{"formula": "α-cristobalite SiO2(101) surface with a single-silanol density of 4.9 nm⁻²", "case": "reaction O-V(NMe2)3* + H2O + H2O → O-V(NMe2)2(OH)* + HNMe2 + H2O (co-reactant's ligand exchange; following O-H* + V(NMe2)4 → O-V(NMe2)3* + HNMe2; the grafted V is bonded to one O of the surface), 1.63 nm² cell", "xc": "RPBE//r²SCAN+rVV10", "remark": "not checked against measurements; the reference surface isn't in its lowest form; the reference surface relaxed to a lower form", "joint adsorption energy of the two molecules in the pre-reaction state, bound if negative [eV]": -0.12, "energy of reaction between isolated reactants and isolated products [eV]": -0.38, "energy of the separated products relative to the separated reactants, at the best site found [eV]": -0.74, "reaction energy ΔE, separated reactants → adsorbed products (before desorption) [eV]": 0.05, "overall ΔE for desorbing the two volatile by-products [eV]": -0.43}